Simulation summary

According to r²SCAN, the (011̄) face of triclinic In₄Sn₃O₁₂ [P1, No. 1] (O termination above O and 3 O, from the bulk band edges) has an ionization energy of 7.28 eV. At the r²SCAN level, the (101̄1) face of rhombohedral NaCu₄Sb₂ [R3̄m, No. 166] (Cu termination above Sb) shows a work function of 4.38 eV. According to r²SCAN+rVV10, the (112) face of orthorhombic BaSnS₃ [Pnma, No. 62] (a half layer of S termination above a half layer of S and 2 S) has an outer atoms move out from slab middle (S) of 0.23 Å. According to r²SCAN, the (111) face of antiperovskite Co₃ZnC (a half layer of C termination above Co₃Zn) has a tensile surface stress averaged over directions of 1.9 N/m. At the HSE level, UO2(OH)2 [Pbca] shows a theoretical layer band gap of 4.91 eV. At the r²SCAN level, Cu as a dilute alloying solute in cubic Ca₃Ag₈ [Im3̄m, No. 229] (remark: it replaces Ag) shows a heat of solution at saturation of 0.22 eV and a change of volume of -5.8 Å³ per solute atom. According to r²SCAN with HSE06 band edges, a Ge vacancy defect in lanthanum borogermanate stillwellite [P3₁, No. 144] has a unpaired electrons (charge +2) of 0.00, a unpaired electrons (charge +1) of 1, a unpaired electrons (charge 0) of 0.00, a unpaired electrons (charge -1) of 1, a unpaired electrons (charge -2) of 0.00 and a unpaired electrons (charge -4) of 0.00. At the r²SCAN level, Al as a dilute alloying solute in tetragonal SRO [I4/mcm, No. 140] (remark: it replaces Ru; with a chemical potential of -1.12 eV for the replaced atom) shows a heat of solution from its element of -6.70 eV. According to r²SCAN, the (112̄1) face of CrSi2-type tantalum digermanide (TaGe₂ termination above TaGe₂ and TaGe₂) has a work function of 4.37 eV. At the r²SCAN+U level, the (100) face of orthorhombic BaCoF₅ [P2₁2₁2₁, No. 19] (F termination above F (out of CoF), Ba, Co (out of CoF) and F) shows a moment within spheres of topmost atoms (Co) of 2.98 μB. At the r²SCAN with HSE06 band edges level, Sb on Sn's site in Cu6SnWS8 [F-43m] (in the growth that favours it most) shows a formation energy with Fermi level at valence band top (charge +1) of -0.63 eV, a formation energy with Fermi level at valence band top (charge 0) of 0.36 eV and a formation energy with Fermi level at valence band top (charge -1) of 1.77 eV. At the r²SCAN+rVV10 with HSE06 band edges level, a Te vacancy defect in rhombohedral KLaTe₂ [R3̄m, No. 166] (remark: further charges may be stable) shows a transition level above valence band (+2/+1) of 1.32 eV and a transition level below conduction band (+2/+1) of 0.89 eV.